Calculations on interstitial hydrogen (Hᵢ) in ZrCu₄Zn (#216) with DFT (r2SCAN) yield a binding energy E_b of one inserted H atom of -0.47 eV, a V(host + one H atom) − V(host) of 3.0 Å^3 and a change in the cell's net magnetic moment due to a single hydrogen interstitial of 0.00 μ_B.
With DFT (r2SCAN), we obtain for a neutral nickel vacancy (V_Ni) in Hf₃NiPt₂ (#63) a ΔM_tot per vacancy of 0.00 μ_B.
With DFT (r2SCAN), we obtain for Co₂Pt₃Cd (#123) a shear elastic modulus of 70 GPa and a Young's modulus of 189 GPa.
With r²SCAN+rVV10, we obtain for HgInPSe (#160) a magnetic moment of 0.0 Bohr magnetons per atom.
Calculations on AgInZrF8 (P-1) with DFT (r2SCAN) yield a hole self-trapping energy of 1.25 eV and a STH level depth of 2.60 eV.
Calculations on NaCaMgZrCo₃Si₃ (#129) with r²SCAN+rVV10 yield a magnetic moment of 0.0 Bohr magnetons per atom.
With r²SCAN+rVV10, we obtain for the BaHfTe₂(101̄0) surface (#194) a work function φ of 2.9 eV.
Calculations on ScIn(NH₂)S₂Cl (#11) with HSE06+D3 yield a calculated bandgap energy of 2.5 eV.
With hybrid DFT (HSE06), we obtain for RuP₂O₆ (#15) a calculated minimum direct band gap of 3.62 eV and a calculated energy gap including spin-orbit interaction of 3.57 eV.
Calculations on Rb2LiLaH6 (Fm-3m) with r²SCAN+U ΔSCF, scaled to measurement yield an estimated energy of the first Ce³⁺ 4f–5d absorption band of 2.10 eV.
With r²SCAN+rVV10, we obtain for LiCoGa2 (Fm-3m) a ΔE_f of -0.2 eV per atom.
With DFT (r2SCAN), we obtain for the (100) surface of Sc4Ge3 (I-43d) a surface energy of 1.4 J/m^2.
With r²SCAN+rVV10, we obtain for Na₅Sr₅Sm₆SbS₁₅ (#119) a V/N of 25 Å^3/atom.
Calculations on the (11-1) surface of Zr23O4N28 (C2/m) with DFT (r2SCAN) yield a surface energy of 1.7 J/m^2.
With RPBE, we obtain for the WRu₃(0001) surface (#194) (slab: large) a N adsorption energy (RPBE) of -1.12 eV, an O adsorption energy (RPBE) of -0.79 eV and a difference in energy of adsorption (N minus O) at the GGA-RPBE level of -0.33 eV.
With r²SCAN+U, we obtain for Ce3(PO4)4 (P-1) a magnetic moment of 0.0 Bohr magnetons per atom.
Experiment gives Ag2S (α) a formation enthalpy of -32.6 kJ/mol (298.15 K). With r²SCAN+rVV10, we obtain for Ag₂S (#224) a ΔE_f of 0.0 eV per atom.
With DFT (r2SCAN), we obtain for the AcNi₂As₂(118) surface (#139) (non-spin-polarized) a surface energy of 0.9 J/m^2.
Calculations on the Cu₃VTe₂S₂(110) surface (#35) (against: TiO2) with band alignment (HSE06, as a correction to r²SCAN+rVV10) yield a HSE06 electron injection barrier from rutile TiO₂ at the most stable facet of 1.64 eV, a HSE06 valence band offset E_v(rutile TiO₂) − E_v(material) of -3.79 eV and a HSE06 minimum band offset relative to rutile TiO₂ of -3.79 eV.
Calculations on CoCuGa2 (P4/mmm) with DFT (r2SCAN) yield a ΔE_f of -0.1 eV per atom.
With DFT (r2SCAN), we obtain for Yb₆Nb₁₃C₁₈ (#148) a K_0 of 217 GPa.
Calculations on Dy₃CdO₂(BH₄)₂Br₄F (#143) with r²SCAN+rVV10 yield an energy relative to competing phases of 39 meV atom⁻¹.
With hybrid DFT (HSE06), we obtain for IrAsTe (#198) a calculated minimum direct band gap of 2.00 eV and a calculated energy gap including spin-orbit interaction of 1.40 eV.
Calculations on the CaAu₃Al₇(213̄1) surface (#167) with DFT (r2SCAN) yield a surface energy of 1.2 J/m^2.